Simulation summary

Task: estimate the PW91 result for an ultrathin sheet of ordered GaTe₀.₇₅S₀.₂₅.
Answer: energy of mixing from GaS and GaTe as such sheets 30.04 meV/atom

Q: What does r2SCAN give for an ultrathin sheet of ordered GaTe₀.₂₅S₀.₇₅?
A: The energy of mixing from GaS and GaTe as such sheets is 36.93 meV/atom.